DFT results

- Fe2PtPd (P4/mmm): DFT (r2SCAN) ΔH_f -0.24 eV atom⁻¹
- LaAl3C3 (P6_3/mmc, #194): PET-MAD-S 1.6 (machine-learned potential) ΔH_f -0.31 eV atom⁻¹
- Sn3BiSbSe6 (P312, #149): r2SCAN+rVV10 ΔH_f -0.32 eV atom⁻¹
- Rb2ZnO2 (I4/mmm): SevenNet-0 (machine-learned potential) ΔH_f -1.28 eV atom⁻¹
- MgZrSiO5 (Cc, #9): MACE-MPA-0 (machine-learned potential) ΔH_f -3.12 eV atom⁻¹
- NaMgAs (P-6m2, #187): mBEEF ΔH_f -0.53 eV atom⁻¹
- Hf2InN (R3m, #160): LAK (remark: doubtful: it includes the strain energy of another functional's geometry) ΔH_f -1.03 eV atom⁻¹
- NbTiMo2Si4 (Pm): PET-MAD-S 1.6 (machine-learned potential) (remark: doubtful: it relaxed to a cell whose proportions differ from the given one's by over 8%) ΔH_f -0.50 eV atom⁻¹